Computed values

1. Sc₆HfB₈N₂Cl (R3m): r2SCAN meta-GGA formation enthalpy -1.28 eV per atom